Calculations on the strontium tungsten nitride Sr3W2N6 (space group I4/mmm, no. 139) with r2SCAN yield a reflectance (450 nm) of 33 %, a reflectance (550 nm) of 29 %, a reflectance (633 nm) of 27 % and a reflectance (650 nm) of 27 %.

Calculations on the yttrium zirconium rhodium silicide Y3Zr3Rh9Si2 (space group P-62m, no. 189) with r2SCAN yield a reflectance (450 nm) of 45 %, a reflectance (550 nm) of 49 %, a reflectance (633 nm) of 55 % and a reflectance (650 nm) of 56 %.

With r2SCAN, we obtain for the Ba-In-Al compound Ba3In2Al2 (space group C2/m, no. 12) a reflectance (450 nm) of 47 %, a reflectance (550 nm) of 42 %, a reflectance (633 nm) of 46 % and a reflectance (650 nm) of 47 %.

Calculations on Ag2AuSbSe4 (space group I-4, no. 82) with r2SCAN+rVV10 yield a reflectance (450 nm) of 37 %, a reflectance (550 nm) of 31 %, a reflectance (633 nm) of 26 % and a reflectance (650 nm) of 25 %.

With r2SCAN, we obtain for the magnesium rhodium aluminum silicide Mg2Rh4AlSi (space group P4/mmm, no. 123) a reflectance (450 nm) of 51 %, a reflectance (550 nm) of 51 %, a reflectance (633 nm) of 53 % and a reflectance (650 nm) of 54 %.

With r2SCAN+rVV10, we obtain for Rb2Pt2Cd (space group R-3m) a reflectance (450 nm) of 28 %, a reflectance (550 nm) of 40 %, a reflectance (633 nm) of 43 % and a reflectance (650 nm) of 43 %.

With r2SCAN, we obtain for the La-Ni-Ga compound La3Ni2Ga7 (space group R-3m, no. 166) a reflectance (450 nm) of 56 %, a reflectance (550 nm) of 60 %, a reflectance (633 nm) of 59 % and a reflectance (650 nm) of 59 %.

With r2SCAN, we obtain for the La-Pd-Zn-Sn compound La2Pd3ZnSn4 (space group P-4m2, no. 115) a reflectance (450 nm) of 45 %, a reflectance (550 nm) of 49 %, a reflectance (633 nm) of 53 % and a reflectance (650 nm) of 53 %.

Calculations on Mg2TiIr5B2 (space group P4/mbm) with r2SCAN yield a reflectance (450 nm) of 49 %, a reflectance (550 nm) of 47 %, a reflectance (633 nm) of 49 % and a reflectance (650 nm) of 50 %.

Calculations on the Sr-Fe-Al compound SrFeAl9 (space group P63/mmc, no. 194) with r2SCAN yield a reflectance (450 nm) of 65 %, a reflectance (550 nm) of 61 %, a reflectance (633 nm) of 62 % and a reflectance (650 nm) of 63 %.

With r2SCAN, we obtain for BC8 Si a reflectance (450 nm) of 55 %, a reflectance (550 nm) of 48 %, a reflectance (633 nm) of 45 % and a reflectance (650 nm) of 44 %.

With r2SCAN, we obtain for GeRh8Sb2 (space group Immm, no. 71) a reflectance (450 nm) of 64 %, a reflectance (550 nm) of 66 %, a reflectance (633 nm) of 68 % and a reflectance (650 nm) of 68 %.

With r2SCAN, we obtain for the La-Co-Ga compound La2CoGa10 (space group I4/mmm, no. 139) a reflectance (450 nm) of 54 %, a reflectance (550 nm) of 62 %, a reflectance (633 nm) of 65 % and a reflectance (650 nm) of 65 %.

Calculations on YNiPtGa (space group P63mc) with r2SCAN yield a reflectance (450 nm) of 46 %, a reflectance (550 nm) of 56 %, a reflectance (633 nm) of 59 % and a reflectance (650 nm) of 61 %.

With r2SCAN, we obtain for Hf5Re24 (space group I-43m) a reflectance (450 nm) of 58 %, a reflectance (550 nm) of 60 %, a reflectance (633 nm) of 61 % and a reflectance (650 nm) of 60 %.

Calculations on Sr2CaZnN (space group P4/mmm) with r2SCAN+rVV10 yield a reflectance (450 nm) of 32 %, a reflectance (550 nm) of 27 %, a reflectance (633 nm) of 20 % and a reflectance (650 nm) of 20 %.